Calculations on C1 Hf1 N1 W1 (P31m, #157) with optB86b-vdW (remark: doubtful: it includes the strain energy of another functional's geometry) yield a ΔE$_{mix}$ vs. P$\bar{6}$m2 HfWN$_{2}$ and P$\bar{6}$m2 HfWC$_{2}$ of -77.78 meV atom⁻¹.
Calculations on Hf3W3C5N (P31m) with optB86b-vdW (remark: doubtful: it includes the strain energy of another functional's geometry) yield a ΔE$_{mix}$ vs. P$\bar{6}$m2 HfWN$_{2}$ and P$\bar{6}$m2 HfWC$_{2}$ of -34.35 meV atom⁻¹.